Calculations on Hg2Zn3Se4Te (Imm2) with AK13 (remark: doubtful) yield a hole effective mass (harmonic mean over directions) of 0.332 m0. Calculations on Sr2Ag2MnO2Se2 (I4/mmm) with GGA-PBEsol yield a DOS within ~0.2 eV of E_F of 0.232 states/eV per atom, a degree of spin polarisation around E_F of -60.26 % and a largest single-site spin moment (m_max) of 3.649 μ_B. Calculations on FeNi9Zn2 (P4/mmm) with r²SCAN yield a calculated density of 9.009 g cm⁻³, an average nearest-neighbour interatomic distance of 2.481 Å, a lattice parameter a of 3.534 Å, a c-axis lattice parameter of 10.55 Å and an average of the 12 shortest interatomic distances from the Zn site of 2.504 Å. Calculations on Fe4Ni5 (I4/m) with r²SCAN yield a ΔE_f of 0.00 eV/atom.